Calculated properties

Task: estimate the WC result for a (110)-oriented film of CoPt (about 11 Å thick, with Al for the outermost Pt) (remark: doubtful).
Answer: spin polarisation near the Fermi level -68.67 %

Task: estimate the DFT-LDA result for MnMoN2 [P6_3/mmc] (remark: doubtful).
Answer: spin polarisation near the Fermi level -3.70 %